Simulation summary

1. cubic RuAl (space group Pm-3m), free-standing 1.81 nm thick (111) film, 21 atomic layers thick, Al-terminated top and bottom, current in the [1-21] direction at 300 K: PBEsol on rescaled r2SCAN geometries (remark: not checked against measurements) G_ball/W (ΔE_F = -0.2 eV) 20.7 G₀/nm, G_ball/W (ΔE_F = -0.1 eV) 20.9 G₀/nm, G_ball/W (ΔE_F = +0.1 eV) 17.9 G₀/nm, G_ball/W (ΔE_F = +0.2 eV) 16.2 G₀/nm
2. hydroxylated m-HfO2(-111) with 2.3 terminal and 2.3 bridging OH groups per nm², band of the umbrella of CH3 bonded to Si (2 modes per cell) at the reacting site after the step O-H* + SiMe2(NMe2)2 → O-SiMe2(NMe2)* + HNMe2, slab model with a cell area of 1.3 nm²: PBEsol (remark: not checked against measurements; the product may have lower forms) IR intensity per cell from the dynamic dipole normal to the surface 34 km/mol
3. L12 TiRh3: RPBE (remark: not checked against measurements) G/A (ballistic) across (001) 1.06 ×10¹⁵ S/m², G/A (ballistic) across (110) 1.04 ×10¹⁵ S/m², G/A (ballistic) across (111) 1.06 ×10¹⁵ S/m², orientation-averaged ballistic conductance per unit area 1.05 ×10¹⁵ S/m²
4. BOC(CH3)(CHC(CH3)(O))* → acac* + B* on the Ru(0001) surface, acac: acetylacetonate: optB88-vdW//rev-vdW-DF2 (remark: not checked against measurements) Δ_rE for separately adsorbed species 0.46 eV
5. a free-standing (-111) film of 6 cation layers cut from monoclinic (P21/c) HfO2, 2×1 cell, bare, doped with 1 Si for Hf per 87 Å² cell, dopants in the outermost cation layer: PBEsol on r2SCAN+rVV10 geometries (remark: not checked against measurements) reaction energy for Si doping from alpha-cristobalite, expelling monoclinic-phase HfO2 0.979 eV per Si, change in E_vac(dopant side) − E_vac(far side) due to doping 0.42 eV
6. gaseous IrCl3(OH), name: trichloro(hydroxo)iridium: ωB97M-V//ωB97X-D3(BJ) (remark: spin-contaminated) Cl 3p character of the vertically ionized orbital 50 %, Ir 5d character of the vertically ionized orbital 39 %, O 2p character of the vertically ionized orbital 10 %, rms radius of the hole orbital for vertical ionization 1.7 angstrom
7. gas-phase dissociation GaH2(OtBu)⁻ → GaH(OtBu) + H⁻: ωB97M-V//ωB97X-D3(BJ) (remark: not checked against measurements) D(0 K) 2.79 eV
8. hydroxylated β-Ga2O3(010), with 5.8 terminal OH and 5.8 bridging OH per nm², surface Ga atom (bonded to 5 O, and to O of the adsorbate; 1.8 Å below the adsorbate-free surface's top heavy atom) beside the adsorbed product of the step O-H* + MoO2Cl2 → O-MoO2Cl* + HCl, coverage 0.73 per nm²: r2SCAN+rVV10 (remark: the product may have lower forms) d_min(Ga–O) 1.90 angstrom, Ga-O bond length (max) 2.08 angstrom, Ga–O(ads) bond length 2.22 angstrom
9. reaction LaOCl(g) + e⁻ → LaCl⁺(g) + O⁻(g) + e⁻: B2GP-PLYP-D3(BJ)//ωB97X-D3(BJ) (remark: not checked against measurements) thermochemical reaction threshold ΔE(0 K) 11.90 eV
10. amorphous In-Ga-Zn oxide (In:Ga:Zn = 4:2:3), defect-free, quenched sample 6: r2SCAN ΔSCF (remark: such values missed their lab check; a learned potential made the glass) shift in the average binding-energy separation (O 1s minus In 3d) with respect to crystalline In2O3 0.11 eV, offset of the mean oxygen 1s minus gallium 2p binding-energy difference from the crystalline beta-Ga2O3 value -0.28 eV, shift in the average binding-energy separation (O 1s minus Zn 2p) with respect to crystalline ZnO -0.25 eV
11. flat, adsorbate-free fcc Rh(310) surface, 1×1 lateral periodicity: PBEsol + Boltzmann transport (remark: the same calculation in r2SCAN missed its lab check) 1 - p (0 for a specular surface) 0.839, thickness-normalized surface resistivity contribution, Δρ·t per surface, thick film, current-direction average 5.45 μΩ cm nm, resistivity increase due to surface scattering times film thickness, per surface, for thick films carrying current along [001] 5.58 μΩ cm nm, resistivity increase due to surface scattering times film thickness, per surface, for thick films carrying current along [1-30] 5.31 μΩ cm nm, degree of diffuse electron scattering 1 - p without relaxation (0 when purely specular) 0.824, excess resistivity × film thickness per surface, thick-film limit, assuming completely diffuse surface scattering 6.49 μΩ cm nm
12. zinc-blende InP (space group F-43m), In vacancy, charge -1, spin 1, about C2v symmetry, nucleus: P with 3 In at 2.56 Å, with the most spin, mean of 2 alike: HSE06 (remark: a lower, rearranged state exists; the ground state is unsure; the isotropic part lacks core polarization) weakest principal phosphorus-31 hyperfine coupling 29.5 MHz, intermediate-magnitude principal value of the ³¹P hyperfine tensor 31.2 MHz, largest-magnitude eigenvalue of A(³¹P) 382 MHz
13. F⁻-induced Si–Ge bond scission in the SiGe model cluster SiH(GeH3)F-GeH3 in water, microsolvated by 3 extra waters, 1 mol/L etchant, associative route, not the most favorable path found: r2SCAN-D4/SMD//B3LYP-D4 (remark: this method missed its lab check; rough, as a constrained structure stands in for a saddle; ωB97M-V's barriers for Ge and SiGe are far above those from measured etch rates) effective activation Gibbs energy at 25 °C (maximum rise above the lowest preceding minimum, reactants included) 41.9 kJ mol⁻¹
14. SiH2Cl2(ads) → SiH2Cl(ads) + Cl(ads) on NbSi2(10-12) (Si termination, I precoverage 5.2 nm⁻²), periodic surface cell of 1.53 square nanometres: RPBE//rev-vdW-DF2 (remark: not checked against measurements; the surface itself rearranges) Δ_rE for separately adsorbed species -0.42 eV
15. cubic AlSb (space group F-43m), 90° Shockley partial, Burgers vector 1/6⟨112⟩, line along ⟨110⟩, glide plane (111), core structure: glide set, with the double-period reconstruction, dipole array with cores 21 Å apart: r2SCAN (remark: not checked against measurements) lower end of the bond-angle range at the Al core 91 degrees, widest bond angle at the aluminum core 136 degrees, minimum Voronoi atomic volume deviation from the bulk value in the Al dislocation core -5.2 %, most positive relative deviation of an atom's Voronoi cell volume from its bulk value at the Al core 7.0 %
16. Co(0001) with adsorbed CH3CH(CH3)OH: rev-vdW-DF2 (remark: this method missed its lab check on binding energies) harmonic ΔG_ads at 200 °C, 10 Pa 0.52 eV, harmonic ΔG_ads at 300 °C, 10 Pa 0.77 eV, harmonic ΔG_ads at 400 °C, 10 Pa 1.01 eV
17. Al(CH3O)Cl2 on Al-terminated Al3Ta(110): detailed balance with unit sticking on r2SCAN+rVV10//rev-vdW-DF2 (remark: the same calculation in rev-vdW-DF2 missed its lab check on binding energies) lg(k_des/s⁻¹) at T = 200 °C -13.6, lg(k_des/s⁻¹) at T = 300 °C -8.1, lg(k_des/s⁻¹) at T = 400 °C -4.4
18. bixbyite In2O3, F in an interstitial position next to H in an interstitial position, charge 0, C1 symmetry, local vibrational mode: the highest of 6, mainly a stretch of O-H: HSE06 at r2SCAN's lattice harmonic vibrational wavenumber 3543 cm^-1
19. tetragonal (P4mm) BaTiO3(001) sandwiched between short-circuited Pt(001) electrodes, 21 cation planes thick, ending in BaO, fcc Pt strained to fit the film, abrupt single-domain model, at the interface that the polarization points toward: r2SCAN+rVV10 (remark: not checked against measurements) N_contacts/A for Ba(film)–Pt(electrode) 31.8 per nm², d_min(Ba_film–Pt_electrode) 3.14 angstrom, mean contact distance between the film's barium and the electrode's platinum atoms 3.97 angstrom
20. AlH(CH3)2Cl* + Rh(CO)2* -> Rh(CH3)(CO)2* + AlH(CH3)Cl* on Al/Rh-terminated RhAl (110): optB88-vdW//rev-vdW-DF2 (remark: the same calculation in rev-vdW-DF2 missed its lab check; a bond is so stretched that an adsorbate may be little more than its pieces; the barrier may be far too high, as the path may not begin at the reactant's lowest pose) E_a relative to separately adsorbed reactants 1.12 eV
21. breaking of the Ta-O bond in a cluster model of Ta2O5, TaO(OH)2-OTaO(OH)2, on reaction with H2SO4 in the aqueous phase, +3 explicit H2O, 1 M etchant in already associated form, alternative to the lowest route found, entering ligand binds the metal first: PBE0-D3(BJ)/SMD//B3LYP-D4 (remark: this method missed its lab check; rough, as a constrained structure stands in for a saddle; the metal has fewer neighbors than in many solids, so may react far more easily than its film; the metal may hold too few waters; ωB97M-V's barriers on metals are below measured ones; forms with a further bridge, which can be much lower, were left out) effective activation Gibbs energy at 25 °C (maximum rise above the lowest preceding minimum, reactants included) 60.1 kJ mol⁻¹
22. hexagonal NbN (space group P-6m2), H trapped at a vacancy of Nb, H coordinated by 2 Nb and 4 N: r2SCAN+rVV10 on rescaled r2SCAN geometries (remark: not checked against measurements) ZPE-uncorrected E_bind(H_i–vacancy) with attraction taken as positive 0.68 eV, trapping energy of interstitial hydrogen at the vacancy (positive if trapping is favourable, including r2SCAN zero-point energy) 0.72 eV
23. orthorhombic TiSi (space group Pnma), 0.2 at% Si above stoichiometry: PBEsol + dilute-defect thermodynamics (remark: the same calculation in r2SCAN missed its lab check on diffusion in compounds) effective activation energy for diffusion via Si vacancies along the b axis at 300 °C (formation + migration) 4.74 eV, effective activation energy for diffusion via Ti vacancies along the b axis at 300 °C (formation + migration) 3.79 eV, E_a = E_f + E_m for diffusion along [010] mediated by Ti antisite-vacancy pairs at 300 °C, effective value 11.29 eV, effective E_a of diffusion by the divacancy mechanism at 300 °C, b direction, sum of formation and migration energies 5.23 eV, Q_eff for Si interstitial-mediated diffusion, ∥ b, 300 °C (E_f + E_m) 4.10 eV
24. the reaction cyclo[CCHCCHCH]* → CHCCHCHC* on N-terminated ε-TaN(10-11): rev-vdW-DF2 (remark: this method missed its lab check) transition-state energy relative to the adsorbed reactant 1.17 eV